Computed values

Compound & Symmetry & experiment & Method & Formation energy per atom [eV per atom] \\
\hline
YAuAl & P-6m2 & - & r2SCAN & -0.8 \\
MgHfCu2 & P4/mmm & - & r2SCAN & -0.1 \\
CaAuZnGe2 & I-4m2 & - & r2SCAN & -0.4 \\
monoclinic Sc2Pd2Ga & C2/c & - & r2SCAN & -0.8 \\
monoclinic NiCu2Zn & C2/m & - & r2SCAN & -0.1 \\
ZnBr2 & I41/acd & formation enthalpy = -77 kcal/mol (298 K) & r2SCAN+rVV10 & -1.0 \\
orthorhombic YGaAl4 & Immm & - & r2SCAN & -0.2 \\
tetragonal K2RhCl2F4 & I4/mmm & - & r2SCAN & -2.1 \\
monoclinic K2(SH)I & P21/m & - & r2SCAN+rVV10 & -1.2 \\
cubic Y12Fe6Ga & Im-3 & - & r2SCAN & 0.0 \\
monoclinic Cs3LaPm2S6 & C2/m & - & r2SCAN+rVV10 & -2.2 \\
orthorhombic YRhCuAu & Pmmm & - & r2SCAN & -0.6 \\
monoclinic C6H12O6 & P21 & - & r2SCAN+rVV10 & -0.6 \\
rhombohedral ZnTiMo(PO4)3 & R3c & - & r2SCAN+U & -2.5 \\
La2Ag3Zn2 & Cmcm & - & r2SCAN & -0.3 \\
Fe2Rh3Pd & P4/mmm & - & r2SCAN & -0.1 \\
tetragonal LiRhP & P4/nmm & - & r2SCAN & -0.8 \\
Zr3PdPt2In2Al & Amm2 & - & r2SCAN & -0.9 \\
hexagonal HfRhGe & P-62m & - & r2SCAN & -0.9 \\
tetragonal ordered Mn3Ga0.5Al0.5 & P4/mmm & - & r2SCAN & -0.1 \\
Rb2KCo2F7 & Imm2 & - & r2SCAN+U & -2.7 \\
tetragonal FeRuP & P4/nmm & - & r2SCAN & -0.4 \\
tetragonal Y5MgIn4 & P4/mmm & - & r2SCAN & -0.5 \\
orthorhombic ZnBeSe2 & Pmn21 & - & r2SCAN & -0.9 \\
tetragonal CaCu8Zn4 & I4/mmm & - & r2SCAN & -0.1 \\
La2MgMnO6 & C2/m & - & r2SCAN+U & -3.2 \\
monoclinic Sr2Pt2Ge & C2/c & - & r2SCAN & -0.9 \\
tetragonal Sr2Pt4AgGe3 & P-4m2 & - & r2SCAN & -0.7 \\
TlAg2GaF6 & R-3 & - & r2SCAN & -2.0 \\
tetragonal Sc2ZrTiO & P4/mmm & - & r2SCAN & -1.2 \\
tetragonal FeTiNbO6 & P42nm & - & r2SCAN+U & -2.7 \\
monoclinic Rb3BiCl6 & P21/c & - & r2SCAN+rVV10 & -1.9 \\